{"formula": "Mg2Ag5Ga2", "sg": "C2/c", "xc": "r²SCAN", "Mg-site Vzz [×10²¹ V/m²]": -1.09, "η of the EFG at Mg": 0.77, "magnitude of e²qQ/h at the Mg site [MHz]": 5.24, "highest Mg NQR frequency [MHz]": 1.44, "Ga-site Vzz [×10²¹ V/m²]": 5.60, "η of the EFG at Ga": 0.51}